a-Ga-Zn-O (cation ratio Ga:Zn = 5:1), O atom (bonded to 3 Ga; 3.05 Å from the defect) at an O vacancy holding two H (charge +2; as one H on metal and a hydroxyl; the missing O was bonded to 2 Ga and 1 Zn; nearest metals Ga at 1.8 Å, Ga at 2.1 Å, Zn at 2.5 Å, Ga at 2.9 Å and Ga at 3.1 Å)
functional: HSE06 on r²SCAN geometries
remark: such values missed their lab check; a learned potential made the glass
¹⁷O quadrupolar coupling constant C_Q: 6.39 MHz

polar o-ZrO2 with 6.25% of the cations replaced by Nd and 1.56% of the O sites left vacant as compensation, biaxially strained (+2%) (111) film, single Zr30Nd2O63 SQS, coherent polarization reversal through the tetragonal structure
functional: r²SCAN
remark: not checked against measurements; probably an upper bound; the tetragonal structure is distorted
barrier height for polarization switching: 25.7 meV per formula unit

zinc-blende ZnS, P_S defect, charge state +3
functional: r²SCAN
net atomic charge from Bader analysis for one S atom 4.4 Å from the center of the defect: -0.92 e
net atomic charge from Bader analysis for one S atom 4.5 Å from the center of the defect: -0.92 e
net atomic charge from Bader analysis for one Zn atom 5.7 Å from the center of the defect: 0.92 e

initially bare cubic TaN(100), after adsorbing 20.8 O per nm², removal of one surface atom as NO(g), 0.77 nm² cell
functional: rev-vdW-DF2//r²SCAN+rVV10
remark: not checked against measurements; a rebuilt layer, which a real surface needn't reach; an upper bound; r2SCAN+rVV10's magnetism here may be an artefact; the slab may be too thin; the starting surface has a lower form
E_rem, lowest value among the sites found, any ligands sourced from the surface: 8.25 eV

a-Ga-Zn-O (cation ratio Ga:Zn = 1:1), Ga atom (neighbours O at 1.80, 1.80, 1.87 and 1.88 Å; nearest metal Zn at 2.73 Å; 3.31 Å from the defect) at interstitial H (charge +1; as a hydroxyl; nearest metals Zn at 2.4 Å, Zn at 2.4 Å, Zn at 2.6 Å, Ga at 2.7 Å and Zn at 2.7 Å)
functional: r²SCAN ΔSCF
remark: not checked against measurements; a learned potential made the glass; includes a lasting rearrangement of the glass; without the cell's charged background, about 0.2 eV higher per unit of positive charge
Ga 2p chemical shift in binding energy, referenced to the average of all Ga sites in the defect-free film: -0.39 eV

Ta (Im-3m), He_i defect, lowest-energy site, He coordinated by 4 Ta, relative to He gas
functional: r²SCAN+rVV10 on rescaled r²SCAN geometries
remark: not checked against measurements
heat of solution without zero-point correction: 3.36 eV
energy of dissolution (r2SCAN ZPVE included): 3.46 eV

aqueous cleavage of the Si-O bond of Si(OSiH3)2(O⁻)-OSiH3 (a cluster model of SiO2 in an alkali) by acid hydrolysis with H3O⁺, associative attack at 1 molar etchant, with 3 more water molecules included explicitly
functional: LC-ωPBE-D3(BJ)/SMD//B3LYP-D4
remark: this method missed its lab check
reactant-complex free energy at 25 °C, referenced to the free reactants: -54.2 kJ/mol
relative Gibbs energy of intermediate 1 (adduct, 25 °C, separated reactants = 0): -12.8 kJ/mol
Gibbs free energy of the second intermediate (adduct) relative to the separated reactants at 25 °C: 12.5 kJ/mol
Gibbs energy ΔG at 25 °C of the third intermediate (an adduct) referenced to infinitely separated reactants: 1.7 kJ/mol
Gibbs free energy change at 25 °C on going from the separated reactants to transition state 4 (breaking of the Si-O bond): 7.0 kJ/mol
G(product complex) − G(separated reactants) at 25 °C: -44.2 kJ/mol

a Si dangling bond (backed by three N) with added F near the interface of Si3N4 on GaN(1-100), 4.5 Å into the amorphous Si3N4 from interface 1
functional: HSE06
remark: one site in one model; the site was built around H, so may be tight; a lower structure may be missing; not checked against measurements
binding energy of F relative to a free F atom (positive if bound), charge state 0 before and after binding: 6.08 eV
binding energy of F in the p-type limit (E_F at the GaN VBM, free-atom reference, positive if bound): 2.84 eV
BE w.r.t. free F atom (positive = bound, midgap E_F in GaN): 4.45 eV
E_b vs. free F atom (E_F = E_c of GaN, > 0 if bound): 6.05 eV